r2SCAN ΔSCF on r2SCAN+rVV10 geometries gives a surface Al atom (bonded to 3 O, and to Cl of the adsorbate; 0.4 Å above the adsorbate-free surface's top heavy atom; Al-O 1.69 to 1.84 Å, Al-adsorbate Cl 2.28 Å; one of 2 alike) beside the adsorbed product of the step SiCl3* → SiCl2* + Cl* (earlier: Si2Cl6 dissociates at its bond to SiCl3; SiCl3 = trichlorosilyl) on bare α-Al2O3 (0001) substrate (adsorbate coverage of 0.73 per nm²) (remark: its lab check passed, but had no case like this; the product may have lower forms) a XPS chemical shift of Al 2p3/2 from the substrate component of 0.86 eV, an Al 2p3/2 BE shift from the substrate line (initial-state part only) of 0.61 eV and a ΔBE_final(Al 2p3/2) vs. substrate peak of 0.25 eV.

RPBE on rescaled rev-vdW-DF2 geometries gives substitutional Sc at a lattice site 4.0 Å below the ferromagnetic Co(0001) surface (remark: the same calculation in rev-vdW-DF2 missed its lab check on pure metals) a substitution energy of Sc for Co relative to solid Sc and ferromagnetic bulk Co of 0.24 eV.

HISS + one-dimensional multiphonon theory with HSE06 coupling gives Au on Si's site next to interstitial C in diamond cubic Si [Fd-3m] (net spin 0 μB at charge -1 and 1 μB at charge -2) (remark: the same atoms are lower as another defect; the spin is unsure; may be a broken-symmetry spin state; such values missed their lab check badly, and real capture can be far faster) a direct multiphonon electron capture cross-section at 300 K, charge state -1 of 3.1e-17 cm².

r2SCAN with a full core hole predicts that an O atom (of a hydroxyl; neighbours Zn at 1.94 Å (which has 4 O), Zn at 2.14 Å (5 O), Zn at 2.16 Å (4 O); H at 0.967 Å; 0.97 Å from the defect) at interstitial H (charge +1; as a hydroxyl; nearest metals Zn at 2.5 Å, Zn at 2.6 Å, Zn at 2.6 Å, Zn at 2.9 Å and Zn at 3.0 Å) in amorphous oxide with a metal composition of In:Ga:Zn = 1:1:2 (remark: such values missed their lab check; a learned potential made the glass; includes a lasting rearrangement of the glass) has a chemical shift of the O K absorption edge onset vs. the same atom with the defect absent of 1.15 eV and an O K-edge XANES centroid shift (same atom, with defect minus without) of 1.07 eV.

PBEsol on HSE06 geometries gives the P-P pair (PSi–PSi) in zircon (ZrSiO4) (spin-1/2 center with charge +1, near-Cs symmetry) (remark: this charge is never the stable one) a net unpaired spin on all oxygen atoms combined of 0.21 electrons, a net unpaired spin on all phosphorus atoms combined of 0.01 electrons, a net unpaired spin on all silicon atoms combined of 0.02 electrons and a net unpaired spin on all zirconium atoms combined of 0.76 electrons.

r2SCAN meta-GGA gives a Ga atom (bonded to 4 O; 2.38 Å from the defect) at interstitial H (charge +1; as a hydroxyl; nearest metals Ga at 2.4 Å, Ga at 2.8 Å, Ga at 2.8 Å, Zn at 2.8 Å and Ga at 2.9 Å) in amorphous In-Ga-Zn oxide (In:Ga:Zn = 1:2:1) (remark: not checked against measurements; a learned potential made the glass; includes a lasting rearrangement of the glass; without the cell's charged background, about 0.2 eV higher per unit of positive charge; with the core hole its sign may differ) an initial-state ΔBE(Ga 1s) vs. the Ga mean in the defect-free film of 0.09 eV and a Ga 1s BE shift (initial state only, same atom, defective minus pristine) of 0.26 eV.

RPBE on rescaled r2SCAN geometries gives helium trapped by the silicon vacancy in Mo3Si (trimolybdenum silicide) [Pm-3n] (He, CN = 2 Mo + 4 Si, one Mo atom relocated from its own site to an Si site, E_sol including vacancy formation, vs He gas and the pure element Si) (remark: not checked against measurements) a solution energy E_sol excluding zero-point energy of 5.85 eV and a ΔE_sol (with r2SCAN ZPE correction) of 5.94 eV.

r2SCAN molecular dynamics predicts that the As primary knock-on atom (PKA) in AlAs (aluminum arsenide) [F-43m] (bonded to 4 Al, 144-atom cell at 0 K) (remark: not checked against measurements) has a mean Ed for any lasting damage, 6 random directions of 22.9 eV, a minimum Ed over 10 tried directions, any surviving damage of 11.4 eV, an average threshold displacement energy for a Frenkel pair (not necessarily of the PKA), 6 randomly chosen directions of 22.9 eV and a lowest threshold displacement energy for a Frenkel pair, not necessarily of the struck atom, of 10 directions tried of 11.4 eV.

HSE06 hybrid DFT gives Ga_As near the HfO2/GaAs(110) interface (5.2 Å deep in GaAs, measured from interface 1 (upper (110) face of GaAs against HfO2), 4 Ga neighbours) (remark: one site in one model; one charge is only metastable; its depth differs with its charge; this method missed its lab check) an ε(+2/+1) − E_VBM, GaAs of -0.11 eV, a (+2/+1) charge transition level below the CBM of GaAs of 1.36 eV, a defect level (+2/+1) above EV of a-HfO2 of 3.32 eV and a trap depth below the conduction band of amorphous HfO2, +2/+1 transition of 2.24 eV.

r2SCAN+rVV10 on rev-vdW-DF2 geometries predicts that an ordered monolayer of the carboxylic acid C11H5F17O2 (R-COOH → RCOO* + H*, R = 1H,1H,2H,2H-perfluorodecyl, H* on a surface anion) on pristine (110) surface of rutile TiO2 (remark: not checked against measurements; sensitive to the slab's thickness; a small difference, which magnifies errors) has a reaction energy per additional molecule as coverage goes from 2.09 to 2.61 nm⁻² (negative if favourable) of -2.7 eV.

r2SCAN ΔSCF on r2SCAN+rVV10 geometries predicts that a C atom (in C4H10GaO3; bonded to 3 H and C; one of 2 alike) of the adsorbed product of the step O-GaEt2* + O3 → O-GaEt(OOOEt)* (earlier: GaEt3 binds at O-H and loses Et as C2H6) on α-cristobalite SiO2(101) slab with single (Q3) silanols at a coverage of 4.9 nm⁻² (adsorbate coverage of 0.61 per nm²) (remark: its lab check passed, but had no case like this; the product may have lower forms) has a BE(C 1s) relative to E_vac of the surface prior to adsorption (single-line experimental calibration) of 290.05 eV.

LAK on r2SCAN geometries gives an O atom (bonded to 3 Ga; 3.59 Å from the defect) at interstitial H (charge -1; as a hydroxyl; nearest metals Ga at 2.4 Å, Ga at 2.5 Å, Zn at 2.8 Å, Ga at 2.9 Å and Ga at 3.0 Å) in amorphous Ga-Zn oxide (Ga:Zn = 5:1) (remark: such values missed their lab check; a learned potential made the glass; metals trap two of the electrons; includes a lasting rearrangement of the glass) a C_Q(¹⁷O) of 5.31 MHz.

r2SCAN meta-GGA gives a C self-interstitial (C_{i}) in 3C-silicon carbide [F-43m] (3C polytype, charge +2, D2d symmetry, local vibrational mode: the highest of 2, mainly a stretch of C-C) a harmonic wavenumber of 1752 cm⁻¹, a harmonic LVM frequency (defect carbon as ¹³C instead of ¹²C) of 1718 cm⁻¹ and a wavenumber ν̃ in the harmonic approximation (C-13 replacing one C-12 atom 1.26 Å away from the defect's C) of 1719 cm⁻¹.

HSE06 hybrid DFT gives substitutional W (WC) in diamond (carbon) (charge -1, spin 1/2, about D2d symmetry, nucleus: C with 4 C at 1.50 to 1.56 Å, 2.6 Å from the atom with the most spin, mean of 8 alike) a ¹³C isotropic hyperfine parameter a_iso of 11.6 MHz, a ¹³C anisotropic hyperfine parameter b (A∥ = a + 2b) of 1.28 MHz, an atomic spin population (Voronoi partitioning) of 0.009 electrons, a site-projected net spin of s character (PAW sphere) of 0.002 electrons and an atomic p spin population ρp (PAW sphere) of 0.004 electrons.

HSE06 hybrid DFT predicts that O_i close to the Si(001)–Si2N2O boundary (distance to interface 1 = 4.4 Å, in a-Si2N2O, CN(Si) = 2 at q = 0, CN(Si) = 3 at q = -2) (remark: one site in one model; this method missed its lab check) has a one third of the trace of the 14N hyperfine tensor A, atom with the most spin, charge state -1 of 33.8 MHz.

r2SCAN+rVV10 predicts that the etch step (*Ge)(*GeH)2Ge• + ClF3(g) → (*Ge)(*GeH)2GeF + ClF2(g) (the dangling bond taking F from ClF3) on H/Ge(110) at a coverage of one H on every top-layer Ge atom (1.36 nm² slab model) (remark: not checked against measurements; a structure isn't fully relaxed; other bonds change too) has a reaction energy from separated reactants to separated products of -2.80 eV and an energy required to desorb the volatile reaction product of 2.02 eV.

rev-vdW-DF2 gives Ir in place of one Ni atom 0.7 Å below the Si-terminated NiSi2(111) surface a Δz of Ir from the topmost clean-surface atoms (positive outward) of -0.67 angstrom, an off-site displacement of Ir of 0.05 angstrom, a shortest d(Ir–Si) of 2.40 angstrom, an atoms-in-molecules (AIM) charge of iridium of -2.04 e and a maximum displacement of the host atoms of 0.09 angstrom.

one-shot HSE06 on r2SCAN+rVV10 orbitals and geometries gives a free-standing (111) film of 5 cation layers cut from polar orthorhombic (Pca21) ZrO2 (polar axis c, with 1 HCl taken up on each face per 46 Å² cell) (remark: not checked against measurements; includes the effect of the field from its faces' net charge; it may have no barrier to the lower form; only metastable) a surface excess energy per unit area relative to the parent crystal and gaseous HCl at 0 K, averaged over both sides of 0.641 J/m2 and an energy of adsorption on the initially bare film, per HCl (negative when energetically favoured) of -1.728 eV.

optB88-vdW//rev-vdW-DF2 predicts that the reaction 3 HfCpCl3(g) + 21/4 N2H4(g) → Hf3N4(s) + 3 CpH(g) + 3/2 H2(g) + 9/4 N2(g) + 9 HCl(g) + 2 NH3(g) (remark: this method missed its lab check, putting depositions too far uphill) has a ZPE-uncorrected reaction energy (electronic energies only) of 1.83 eV, a ΔG at 200 °C with each gas at 1 bar of -5.59 eV, a ΔG at 300 °C with each gas at 1 bar of -6.77 eV and a ΔG at 400 °C with each gas at 1 bar of -7.95 eV.

transition-state theory with Eckart tunneling on r2SCAN-D4//ωB97X-D3(BJ) predicts that the gas-phase abstraction IrH(PF3)4 + H → Ir(PF3)4 + H2 (remark: not checked against measurements; strong spin-orbit coupling is left out) has a log10 rate constant (cm3 molecule-1 s-1, 100 °C, high-P limit) of -9.2, a log10 rate constant (cm3 molecule-1 s-1, 200 °C, high-P limit) of -9.4, a log10 rate constant (cm3 molecule-1 s-1, 300 °C, high-P limit) of -9.6 and a log10 rate constant (cm3 molecule-1 s-1, 400 °C, high-P limit) of -9.7.

ωB97X-D3(BJ) gives the gas-phase ligand exchange SiH2(OCH3)2 + AlH3 → SiH3OCH3 + AlH2(CH3O) a Si–O bond distance (reacting bond, first reactant) of 1.64 angstrom, a Si–O Mayer bond order in the first reactant (reacting bond) of 1.16, an atomic charge of Si in the first reactant from Hirshfeld population analysis of 0.44 e, a reacting Al-H bond distance in reactant 2 of 1.59 angstrom, a Mayer bond order of the reacting Al-H bond in the second reactant of 0.95 and a q_Hirshfeld(Al) in reactant 2 of 0.49 e.

BEEF-vdW on rev-vdW-DF2 geometries predicts that an ordered monolayer of the carboxylic acid C11H5F17O2 (R-COOH → RCOO* + ½ H2, R = 1H,1H,2H,2H-perfluorodecyl) on adsorbate-free Pt(111) surface (packing density 3.75 molecules/nm², 1 per supercell) (remark: not checked against measurements) has an energy of reaction per attached molecule starting from the unfunctionalised substrate and the gas (negative if downhill) of -0.64 eV and a substrate work function before coating of 5.92 eV.

r2SCAN with a full core hole predicts that an O atom (neighbours Ga at 1.86 Å (which has 4 O), In at 2.06 Å (6 O), In at 2.09 Å (6 O)) in amorphous InGaO_x (In/Ga = 2/1) (melt-quench model no. 7, without defects, 1 eV smearing, energy calibration from the experimental ZnO peak position) (remark: not checked against measurements; a learned potential made the glass) has an O K-edge XAS peak cross-section (1st of 2 peaks) of 0.84 Mb and an oxygen K-edge photoabsorption cross section at peak 2 of 2 of 0.88 Mb.

RPBE//r2SCAN+rVV10 predicts that the ligand transfer F* + AlCl(CH3)2 → CH3* + AlFCl(CH3), which hands CH3 to the added Zr atom (originally bonded to 6 F) on β-phase ZrF4(100) with a single added ZrF4 unit (A = 1.54 nm² per surface cell) (remark: not checked against measurements; a surface atom is also pulled from its site; the product has a lower form) has a reaction energy from the separated reactants to the separated products of 0.67 eV and a reaction energy of the product desorption step of 1.10 eV.

r2SCAN meta-GGA predicts that yttrium in place of an tungsten atom in amorphous Ta40W35Si25 (unweighted average over sites) (remark: not checked against measurements; a learned potential made the glass; only 2 sites gave a value) has an E_sub (vs. bulk Y and bulk W) of 1.42 eV.

r2SCAN on HSE06 geometries gives the H-O pair (H_{i}–O_{As}) in cubic gallium(III) arsenide (charge +1, spin 1/2, about Cs symmetry, nucleus: O with 1 H at 0.99 Å and 2 Ga at 2.02 to 2.03 Å, part of the defect, 3.24 Å from the atom with the most spin) (remark: this charge is never the stable one) a ¹⁷O NQCC of 6.85 MHz and an atomic spin population (Voronoi partitioning) of 0.064 electrons.

rev-vdW-DF2 gives the reaction Ir(MeCp)(cod)* → Ir(cyclo[C(CH2)CHCHCHCH])(cod)* + H* on Ir(100) (cod: 1,5-cyclooctadiene) a transition-state C–H bond length for the bond being broken of 1.32 angstrom, an imaginary frequency of the transition state (magnitude, rigid slab) of 414 cm⁻¹, a Bader charge on the adsorbate in the transition state (net) of 0.30 e and a ZPE(TS) − ZPE(reactant state) of -0.11 eV.

ωB97X-D3(BJ) predicts that the gas-phase protolysis Ru(C2H5)Cp(CO)2 + PH3 → Ru(PH2)Cp(CO)2 + C2H6 has a Ru-P bond length in the first product (bond formed by the reaction) of 2.39 angstrom, a Ru–P Mayer bond order in the first product (new bond) of 0.95, a Hirshfeld partial charge on the Ru atom of the first product of 0.28 e, a r(H–C) for the bond formed in the second product of 1.10 angstrom and a Mayer bond order of the second product's new hydrogen–carbon bond of 0.98.

optB88-vdW//rev-vdW-DF2 predicts that Ta–Cl bond cleavage in TaCl* on Al-terminated Al3Ta(110) precovered to 2.9 I per nm² (lateral cell area: 1.4 nm²) (remark: the same calculation in rev-vdW-DF2 missed its lab check on clean surfaces' barriers; an adsorbed state may be short-lived) has an energy barrier for the surface reaction from the adsorbed initial state of 0.40 eV and a reverse reaction barrier with respect to separately adsorbed products of 0.29 eV.

scalar-relativistic r2SCAN gives the rhenium–thallium neutral-atom pair in isolation (lowest state identified, negative values mean the thallium end is negative) a permanent dipole moment (PDM) at R = 1 Å of -1.17 D, a permanent dipole moment (PDM) at R = 1.1 Å of -1.77 D, a permanent dipole moment (PDM) at R = 1.2 Å of -2.22 D, a permanent dipole moment (PDM) at R = 1.3 Å of -2.03 D, a permanent dipole moment (PDM) at R = 1.4 Å of -2.65 D and a permanent dipole moment (PDM) at R = 1.5 Å of -2.13 D.

HSE06 hybrid DFT predicts that a Hf atom (bonded to 6 O at 1.99 to 2.23 Å; 4.7 Å from the defect's centre; 1.6 Å into the amorphous HfO2 from the interface) at an O vacancy with added H (charge +3; 1.2 Å into the amorphous HfO2 from the interface) in a stack of amorphous HfO2 on amorphous Al2O3 (remark: one small model of the interface; includes a wider rearrangement of the stack; atoms move off their sites; the passivant doesn't stay bonded at the defect) has a q_IAO(Hf) in the ground state of 1.56 e.

transition-state theory with Eckart tunneling on ωB97M-V//ωB97X-D3(BJ) gives the gas-phase conversion of Sn(CH3)2(NH2)2 to Sn(CH3)(NH2)3 via protonolysis by NH3 with release of CH4 (remark: this method missed its lab check on rates) a log10 of the per-collision reaction probability at 100 °C in the high-pressure limit of -26.2, a log10 of the per-collision reaction probability at 200 °C in the high-pressure limit of -21.7, a log10 of the per-collision reaction probability at 300 °C in the high-pressure limit of -18.7 and a log10 of the per-collision reaction probability at 400 °C in the high-pressure limit of -16.5.